wurtzite AlN [P6_3mc, #186], complex of Si at the Al position and a N vacancy (SiAl–VN), charge -1, spin 1/2, about Cs symmetry by DD-PBE0 on HSE06 geometries -> net spin on all the Al atoms 0.64 electrons, net spin on all the N atoms 0.28 electrons, net spin on all the Si atoms 0.08 electrons
theta-Al2O3, complex of N at the O position and an Al vacancy (NO–VAl), charge +1, spin 1/2, on the Al site with 4 O at a mean 1.77 Å and the O site with 3 Al at a mean 1.83 Å, about C1 symmetry by hybrid DFT (HSE06) -> net spin on all the Al atoms 0.03 electrons, net spin on all the N atoms 0.73 electrons, net spin on all the O atoms 0.24 electrons